{"formula": "bare amorphous InGaZnO4", "case": "surface Ga atom (bonded to 3 O, and to N of the adsorbate; 1.8 Å below the adsorbate-free surface's top heavy atom) beside reacted Ta(NMe2)5 (split into C8H24N4Ta (on Ga and O) and C2H6N (on Ga)), coverage 0.86 per nm²", "xc": "r2SCAN on r2SCAN+rVV10 geometries", "remark": "one small patch, and a learned potential made the glass; other products may be lower", "Bader atomic charge q(Ga) in the electronic ground state [e]": 1.84, "Bader charge of Ga with the core hole (hole charge included) [e]": 2.21}
{"formula": "wurtzite GaN", "sg": "P63mc", "case": "Mg on Ga's site next to a vacancy of N, charge 0", "xc": "DFT (r2SCAN)", "remark": "the vacancy's electrons may be shared out unevenly", "atoms-in-molecules (AIM) charge of one gallium atom 2.4 Å from the defect's center [e]": 1.16, "q_Bader(Ga) averaged over 2 atoms 2.5 Å from the defect center [e]": 1.17, "q_Bader(N) averaged over 3 atoms 2.5 Å from the defect center [e]": -1.74, "q_Bader(N) averaged over 5 atoms 3.3 Å from the defect center [e]": -1.60, "q_Bader(Ga) averaged over 3 atoms 4.0 Å from the defect center [e]": 1.61, "q_Bader(N) averaged over 2 atoms 4.1 Å from the defect center [e]": -1.61}
{"formula": "β-Ga₂O₃", "sg": "No. 12", "case": "Na_Ga, charge -2, on the Ga site with 6 O at 1.94 to 2.07 Å", "xc": "DFT (r2SCAN)", "q_Bader(Ga) averaged over 2 atoms 3.3 Å from the defect center [e]": 1.89, "atoms-in-molecules (AIM) charge of one oxygen atom 3.4 Å from the defect's center [e]": -1.30, "atoms-in-molecules (AIM) charge of one gallium atom 3.4 Å from the defect's center [e]": 1.90}
{"formula": "zinc-blende GaAs", "sg": "F-43m", "case": "As on Ga's site next to O on As's site, charge +1, atom: Ga with 1 O at 2.00 Å and 3 As at 2.44 to 2.51 Å, 2.0 Å from the defect", "xc": "DFT (r2SCAN)", "ground-state q_Bader(Ga) [e]": 0.92, "Ga Bader charge variation ΔQ with respect to the perfect lattice [e]": 0.25}